Calculated properties

According to transition-state theory on rev-vdW-DF2//r2SCAN+rVV10 (no better than guessing on published processes), the initial uptake of bis(ethylcyclopentadienyl)ruthenium after the inhibitor aniline (100 Pa; a full layer wherever it stays) on Cu2O(100) representing native copper oxide (bridging OH density 5.6 nm⁻²) versus methyl-functionalized a-SiO2 representing SiOCH (Si-CH3 density 2.8 nm⁻², OH density 1.4 nm⁻²) (10 Pa precursor partial pressure) (remark: this method missed its lab check on sticking probabilities; first steps on ideal surfaces, not a film's selectivity; one patch of a glass that a learned potential made; the slab may have a lower form; this approach missed its lab check on selectivity; uptake on SiOCH is rough; uptake on oxidised Cu is rough) has a log₁₀ of the uptake-rate ratio of oxidized Cu to SiOCH at 250 °C of -13.8 and a log₁₀ of the uptake-rate ratio of oxidized Cu to SiOCH at 350 °C of -12.1.